## the reaction RuF* → Ru* + F* on Ru(0001) precovered with 5.9 N per nm², 1.02 nm² cell
harmonic transition-state theory on rev-vdW-DF2 results
remark: this method missed its lab check on clean surfaces' barriers; the layer rearranges into a higher form than its reference, and a lower one may exist
log10 k_fwd (s⁻¹) at 200 °C: 1.2
log10 k_fwd (s⁻¹) at 300 °C: 3.1
log10 k_fwd (s⁻¹) at 400 °C: 4.5
log10 of the site-normalized backward rate constant in s⁻¹ at unit coverages, 300 °C: 10.0

## WHCl4* + H* → WCl4* + H2* on W(110)
harmonic transition-state theory on optB88-vdW//rev-vdW-DF2 results
remark: the same calculation in rev-vdW-DF2 missed its lab check on barriers; only an estimate, as no saddle converged
log10(kf/s⁻¹) at 200 °C, per site at unit coverages: 0.2
log10(kf/s⁻¹) at 300 °C, per site at unit coverages: 2.7
log10(kf/s⁻¹) at 400 °C, per site at unit coverages: 4.5
log10 of the site-normalized backward rate constant in s⁻¹ at unit coverages, 300 °C: 8.5

## SiH3CH2CHCH2(a) → SiH2CH2CHCH2(a) + H(a) on the Si-terminated (111) face of NiSi2
harmonic transition-state theory on RPBE//rev-vdW-DF2 results
log10 k_fwd (s⁻¹) at 200 °C: 2.1
log10 k_fwd (s⁻¹) at 300 °C: 3.8
log10 k_fwd (s⁻¹) at 400 °C: 5.0
log10 of the site-normalized backward rate constant in s⁻¹ at unit coverages, 300 °C: 0.9
log10 of the reaction probability per gas-surface collision at 300 °C: -12.8

## SiI3N(CH3)2(ads) → SiI2N(CH3)2(ads) + I(ads) on Si-terminated tetragonal WSi2(112)
harmonic transition-state theory on optB88-vdW//rev-vdW-DF2 results
remark: the same calculation in rev-vdW-DF2 missed its lab check on barriers
log10 k_fwd (s⁻¹) at 200 °C: 11.3
log10 k_fwd (s⁻¹) at 300 °C: 11.6
log10 k_fwd (s⁻¹) at 400 °C: 11.8
log10 of the site-normalized backward rate constant in s⁻¹ at unit coverages, 300 °C: -2.6
log10 of the reaction probability per gas-surface collision at 300 °C: 0.0